Ga-site vacancy with H added, near the interface of Al2O3 on GaN(0001), Al2O3/GaN interface 1, gallium-polar (0001) orientation of the GaN, 0.8 Å into the GaN | r2SCAN (remark: one site in one model; shallow levels aren't counted; includes a wider rearrangement of the stack) | equilibrium charge state with E_F = E_VBM of GaN: 4 e | most stable defect charge when the Fermi energy is at the bottom of the GaN conduction band: -2 e
a Ga vacancy near the interface of SiO2 on GaN(1-100), 6.3 Å into the GaN from interface 1, at a site bonded to 4 N | TASK (remark: one site in one model; shallow levels aren't counted; the defect moves or rebonds away from this site) | equilibrium charge state with E_F = E_VBM of GaN: 3 e | most stable defect charge when the Fermi energy is at the bottom of the GaN conduction band: -3 e
Ga vacancy point defect near the junction of GaN(0001) and Al0.5Ga0.5N lattice-coherent with it in the plane, depth 1.6 Å in Al0.5Ga0.5N from interface 1, GaN Ga-face (0001) contacting Al0.5Ga0.5N, bonded to 4 N | HSE06 (remark: one site in one model; shallow levels aren't counted; the defect moves or rebonds away from this site) | equilibrium charge state with E_F = E_VBM of GaN: 3 e | most stable defect charge when the Fermi energy is at the bottom of the GaN conduction band: -3 e
substitutional Ga on the Si site near the interface of Si3N4 on the polar faces of GaN, 2.6 Å into amorphous Si3N4 from interface 1 (Ga face, (0001), of GaN), site bonded to 4 N | r2SCAN (remark: one site in one model; shallow levels aren't counted; the defect moves or rebonds away from this site) | equilibrium charge state with E_F = E_VBM of GaN: 0.00 e | most stable defect charge when the Fermi energy is at the bottom of the GaN conduction band: -1 e